CuCrO2 [P63/mmc], +1.5% biaxial strain in the (0001) plane, other dimensions held / rigid-ion Morse (force field) / strain energy: 4.920 meV atom⁻¹ / ⟨σ_∥⟩ (tension positive): 4.530 GPa
BaCa5O6 [C2/m], +3% (001) biaxial strain, out-of-plane dimension fixed / rigid-ion Morse (force field) / strain energy: 17.18 meV atom⁻¹ / ⟨σ_∥⟩ (tension positive): 5.816 GPa
half-Heusler YNiBi [F-43m], (001) in-plane biaxial strain of +2% / PET-OMat-S+D3(BJ) (machine-learned potential) / strain energy: 10.47 meV atom⁻¹ / ⟨σ_∥⟩ (tension positive): 3.675 GPa
KNi2Sb2P2 [Immm], +3% shear deformation between [010] and [001] / PET-MAD-S 1.6 (machine-learned potential) / strain energy: 0.989 meV atom⁻¹ / τ: 0.480 GPa